InZn2CuSe4 (I-42m) | DFT (PBE) | cell length a 5.811 Å | unit-cell edge length c 11.63 Å
AlGa2P2As (P3m1) | DFT (PBEsol) | calculated lowest direct bandgap 1.307 eV
Zr4AgZn (Cmmm) | DFT (PBE) | calculated electronic band gap 0.00 eV
half-Heusler MgLiP, Se_P, 1 in 16 | DFT (PBEsol) | substitution energy E_sub -0.05 eV
Ga4Te2SeS (P3m1) | PBE+D3(BJ) | calculated electronic band gap 0.28 eV
monoclinic hafnium oxide, (001) face, 13.2 Å film | DFT (PBEsol) | E_vac − E_CBM 3.38 eV; vs lab value: HfO2 (phase not stated): electron affinity 2.5 eV
SiSn (P63mc), (11-20) face, 6.3 Å film, hydrogen-capped | MS2 (remark: doubtful: it includes the strain energy of another functional's geometry) | γ (relative to bulk and molecular H2) 0.205 J m-2
Al3PAs2 (I-4m2), (100) surface, 6.0 Å film | revPBE (remark: doubtful: it includes the strain energy of another functional's geometry) | surface energy 0.73 J m-2
Pd7CdSi4 (P1), close pair | r2SCAN meta-GGA (remark: doubtful: the cells may differ in a second way, such as a distortion that only some of them made, so their differences needn't come from the stated change) | density of states within about 0.4 eV of the Fermi energy 0.256 states/eV per atom | pair interaction energy E_int (negative values indicate attraction) -0.753 eV
HfFe2O4 (Fd-3m) | DFT (PBE) | enthalpy of formation -1.82 eV per atom
CuNb (P63/mmc), (11-20) face, 6.0 Å film | DFT (PBEsol) | density of states within about 0.2 eV of the Fermi energy 1.091 states/eV per atom
GaAlN2 (P3m1), (11-20) face, 4.7 Å film | DFT (PBEsol) | calculated electronic band gap 1.60 eV
4H-silicon carbide | DFT (PBEsol) | cell length a 3.078 Å | unit-cell edge length c 10.08 Å; vs lab value: a = 3.079, c = 10.073 Å (4H)
CdZn2O3 (Cm) | DFT (PBE) | average bond length from Cd to its 4 closest atoms 2.187 Å
Al3Na7O8 (P-1), Si_Al (site 2 of 3), 1 in 6 | DFT (PBEsol) | substitution energy E_sub 0.94 eV
Zn2Mg3O5 (C2/m), (100) face, 17.3 Å film | r2SCAN meta-GGA | E_vac − E_CBM 4.99 eV